Simulation summary

compound; symmetry; system; functional; electronic DOS in a window of about ±0.2 eV centered on the Fermi energy [states/eV per atom]
LuPtGe3; I4mm; in the unit cell of LaPtGe3; MS2; 0.304